DFT results

In1 Th2(201) slab in I4/mcm by DFT (r2SCAN) -> surface energy σ 1.21 J/m²